First-principles data

According to PBEsol on rescaled r²SCAN geometries, the O<sub>i</sub> defect in TiSi<sub>2</sub> (Cmcm, No. 63) (in 1 bar H<sub>2</sub>O + 1 bar H<sub>2</sub>, provided no compound precipitates) (remark: not checked against measurements) has a base-10 logarithm of the solid solubility of oxygen at 100 °C in atoms per matrix atom of -26.5, a base-10 logarithm of the solid solubility of oxygen at 400 °C in atoms per matrix atom of -15.8 and a base-10 logarithm of the solid solubility of oxygen at 800 °C in atoms per matrix atom of -10.6.